First-principles data

We ran DFT-r2SCAN on Na4MgSi2Se6 [C2] and found that its rms displacement along one axis at 298 K (Na) is 0.155 Å, its rms displacement along one axis at 298 K (Mg) is 0.123 Å, its rms displacement along one axis at 298 K (Si) is 0.097 Å and its rms displacement along one axis at 298 K (Se) is 0.112 Å.